DFT results

nitrogen incorporated in place of oxygen in a low-density amorphous InGaZnO4 network (mass density 4.75 g/cm³), charge +1, as N bonded to an O, with O bonded to Ga at 1.98 Å, In at 2.31 Å, and N bonded to Ga at 1.96 Å, In at 2.14 Å, In at 2.16 Å; r2SCAN meta-GGA (remark: a learned potential made the glass; the holes would rather be in the valence band); oxygen–nitrogen bond length: 1.564 Å; highest defect-mode frequency in the harmonic, fixed-host approximation: 733 cm⁻¹; q_Bader of that O: -0.88 e; q_Bader of that N: -0.92 e